DFT results

compound & space group & method & remark & energy of mixing from Hf3ZrO8 and ZrTi3O8 in the I-42m structure [meV/atom] \\
\hline
tetragonal Hf$_2$ZrTiO$_8$ & I-42m & PET-OMat-S (machine-learned potential) & doubtful: the cell and its end members may not have kept one structure & -26.51 \\